PET-MAD predicts that a (001) slab of Pd₃Bi₂S₂ [C2/m, No. 12] has a ΔE_ads of undissociated CO₂ (relaxed and computed with an ML potential) of -0.24 eV.